Computed values

DD-PBE0 on HSE06 geometries run on wurtzite GaN, Pd at the Ga position (PdGa), charge +1, spin 1, about C3v symmetry, nucleus: Ga with 4 N at 1.93 to 2.00 Å, 3.23 Å from the atom with the most spin, mean of 3 alike (remark: the isotropic part lacks core polarization) finished: ⁶⁹Ga isotropic hyperfine coupling = 7.19 MHz, ⁶⁹Ga anisotropic hyperfine parameter b (A∥ = a + 2b) = 1.29 MHz